HfPtCuIn (F-43m) by DFT-PBEsol → single-crystal elastic constant C44 81.77 GPa, Poisson's ratio νH in the Hill approximation 0.388